| Crystal | System | Method | Remark | Lowest segregation energy, referenced to an interstitial site in bulk Rh (negative values favour segregation) [eV] |
|---|---|---|---|---|
| C solute at the Σ5(310)[001] STGB in fcc Rh | one solute atom per 0.91 nm² | r²SCAN | this method missed its lab check | -0.87 |
| B at the Rh(111)/TaN(0001) coincidence interface with N-terminated WC-type TaN | one solute atom per 1.00 nm², matched at 16:13 surface cells, rotated by 13.9°, TaN strained by 1.5% and 1.5% | RPBE | not checked against measurements; an idealized interface, with no sites tried inside the TaN | -0.23 |